## 4H-SiC (P63mc), interstitial C, 4H polytype, charge 0, Cs symmetry
RPBE at r2SCAN's lattice results
remark: the ground state's spin is unsure
C–C bond length at the defect: 1.363 angstrom

## monoclinic ZrO2 (P21/c), C on O's site next to C on O's site, charge +2, at a 3-fold site of O, C1 symmetry
DFT-r2SCAN results
remark: the structure may be metastable in r2SCAN
C–C bond length at the defect: 1.248 angstrom
total spin magnetic moment: 0 Bohr magnetons